DFT results

CrMnHfO$_{6}$ [P312]
functional: MACE-MPA-0 (machine-learned potential)
remark: without LO-TO splitting
top optical phonon: 668 cm-1

LaLuCu2O5 [Cm]
functional: PBEsol
volume: 12.7 Å³/atom